Calculated properties

binary-encounter-Bethe (BEB) theory on Hartree-Fock orbitals with an ωB97M-V threshold run on gaseous YCl3(OH2), name: aquatrichloroyttrium (remark: not checked against measurements; Hartree-Fock's electronic state may differ from DFT's) finished: total cross section for ionization by electron impact at 12 eV = 0.110 Å², total cross section for ionization by electron impact at 15 eV = 2.31 Å², total cross section for ionization by electron impact at 20 eV = 6.07 Å², total cross section for ionization by electron impact at 30 eV = 10.8 Å², total cross section for ionization by electron impact at 50 eV = 14.6 Å², total cross section for ionization by electron impact at 70 eV = 15.4 Å²
binary-encounter-Bethe (BEB) theory on Hartree-Fock orbitals with an ωB97M-V threshold run on gaseous OsO2Cl2, name: dichlorodioxoosmium (remark: not checked against measurements; Hartree-Fock's electronic state may differ from DFT's) finished: total cross section for ionization by electron impact at 12 eV = 0.174 Å², total cross section for ionization by electron impact at 15 eV = 0.877 Å², total cross section for ionization by electron impact at 20 eV = 3.23 Å², total cross section for ionization by electron impact at 30 eV = 7.19 Å², total cross section for ionization by electron impact at 50 eV = 10.8 Å², total cross section for ionization by electron impact at 70 eV = 11.9 Å²
binary-encounter-Bethe (BEB) theory on Hartree-Fock orbitals with an ωB97M-V threshold run on gaseous SbH2F, name: fluorodihydridoantimony (remark: not checked against measurements) finished: total cross section for ionization by electron impact at 12 eV = 0.303 Å², total cross section for ionization by electron impact at 15 eV = 0.990 Å², total cross section for ionization by electron impact at 20 eV = 2.25 Å², total cross section for ionization by electron impact at 30 eV = 4.10 Å², total cross section for ionization by electron impact at 50 eV = 5.47 Å², total cross section for ionization by electron impact at 70 eV = 5.72 Å²
binary-encounter-Bethe (BEB) theory on Hartree-Fock orbitals with an ωB97M-V threshold run on gaseous TaF4(OSiMe3), name: tetrafluoro(trimethylsiloxo)tantalum (remark: not checked against measurements; Hartree-Fock's electronic state may differ from DFT's) finished: total cross section for ionization by electron impact at 12 eV = 0.186 Å², total cross section for ionization by electron impact at 15 eV = 0.819 Å², total cross section for ionization by electron impact at 20 eV = 3.80 Å², total cross section for ionization by electron impact at 30 eV = 10.0 Å², total cross section for ionization by electron impact at 50 eV = 16.0 Å², total cross section for ionization by electron impact at 70 eV = 18.1 Å²
binary-encounter-Bethe (BEB) theory on Hartree-Fock orbitals with an ωB97M-V threshold run on gaseous AlCl3(SMe2), name: trichloro(dimethyl sulfide)aluminium (remark: not checked against measurements) finished: total cross section for ionization by electron impact at 12 eV = 0.204 Å², total cross section for ionization by electron impact at 15 eV = 2.35 Å², total cross section for ionization by electron impact at 20 eV = 7.17 Å², total cross section for ionization by electron impact at 30 eV = 13.9 Å², total cross section for ionization by electron impact at 50 eV = 19.4 Å², total cross section for ionization by electron impact at 70 eV = 20.3 Å²
binary-encounter-Bethe (BEB) theory on Hartree-Fock orbitals with an ωB97M-V threshold run on gaseous ZrO(OH)2, name: dihydroxooxozirconium (remark: not checked against measurements; Hartree-Fock's electronic state may differ from DFT's) finished: total cross section for ionization by electron impact at 12 eV = 0.256 Å², total cross section for ionization by electron impact at 15 eV = 1.16 Å², total cross section for ionization by electron impact at 20 eV = 3.04 Å², total cross section for ionization by electron impact at 30 eV = 5.78 Å², total cross section for ionization by electron impact at 50 eV = 8.30 Å², total cross section for ionization by electron impact at 70 eV = 9.18 Å²
binary-encounter-Bethe (BEB) theory on Hartree-Fock orbitals with an ωB97M-V threshold run on gaseous Cd(OH)2, name: dihydroxocadmium (remark: not checked against measurements) finished: total cross section for ionization by electron impact at 12 eV = 0.182 Å², total cross section for ionization by electron impact at 15 eV = 0.900 Å², total cross section for ionization by electron impact at 20 eV = 2.25 Å², total cross section for ionization by electron impact at 30 eV = 4.59 Å², total cross section for ionization by electron impact at 50 eV = 6.94 Å², total cross section for ionization by electron impact at 70 eV = 7.77 Å²
binary-encounter-Bethe (BEB) theory on Hartree-Fock orbitals with an ωB97M-V threshold run on gaseous GaH2Cl, name: chlorodihydridogallium (remark: not checked against measurements) finished: total cross section for ionization by electron impact at 12 eV = 0.118 Å², total cross section for ionization by electron impact at 15 eV = 1.03 Å², total cross section for ionization by electron impact at 20 eV = 2.79 Å², total cross section for ionization by electron impact at 30 eV = 5.00 Å², total cross section for ionization by electron impact at 50 eV = 6.66 Å², total cross section for ionization by electron impact at 70 eV = 6.94 Å²
binary-encounter-Bethe (BEB) theory on Hartree-Fock orbitals with an ωB97M-V threshold run on gaseous AlH2(OiPr), name: dihydrido(isopropoxo)aluminium (remark: not checked against measurements) finished: total cross section for ionization by electron impact at 12 eV = 0.271 Å², total cross section for ionization by electron impact at 15 eV = 1.38 Å², total cross section for ionization by electron impact at 20 eV = 4.32 Å², total cross section for ionization by electron impact at 30 eV = 8.62 Å², total cross section for ionization by electron impact at 50 eV = 12.1 Å², total cross section for ionization by electron impact at 70 eV = 12.9 Å²
binary-encounter-Bethe (BEB) theory on Hartree-Fock orbitals with an ωB97M-V threshold run on gaseous CrCl3, name: chromium trichloride (remark: not checked against measurements; its ionization threshold is unsure; Hartree-Fock's electronic state may differ from DFT's) finished: total cross section for ionization by electron impact at 12 eV = 0.0868 Å², total cross section for ionization by electron impact at 15 eV = 1.04 Å², total cross section for ionization by electron impact at 20 eV = 3.97 Å², total cross section for ionization by electron impact at 30 eV = 7.78 Å², total cross section for ionization by electron impact at 50 eV = 11.0 Å², total cross section for ionization by electron impact at 70 eV = 11.6 Å²
binary-encounter-Bethe (BEB) theory on Hartree-Fock orbitals with an ωB97M-V threshold run on gaseous YCl2(OiPr), name: dichloro(isopropoxo)yttrium (remark: not checked against measurements; Hartree-Fock's electronic state may differ from DFT's) finished: total cross section for ionization by electron impact at 12 eV = 0.200 Å², total cross section for ionization by electron impact at 15 eV = 2.29 Å², total cross section for ionization by electron impact at 20 eV = 6.74 Å², total cross section for ionization by electron impact at 30 eV = 12.8 Å², total cross section for ionization by electron impact at 50 eV = 18.0 Å², total cross section for ionization by electron impact at 70 eV = 19.2 Å²
binary-encounter-Bethe (BEB) theory on Hartree-Fock orbitals with an ωB97M-V threshold run on gaseous Si(nBu)Cl3, name: butyltrichlorosilane (remark: not checked against measurements) finished: total cross section for ionization by electron impact at 12 eV = 0.129 Å², total cross section for ionization by electron impact at 15 eV = 1.74 Å², total cross section for ionization by electron impact at 20 eV = 6.75 Å², total cross section for ionization by electron impact at 30 eV = 14.1 Å², total cross section for ionization by electron impact at 50 eV = 20.3 Å², total cross section for ionization by electron impact at 70 eV = 21.6 Å²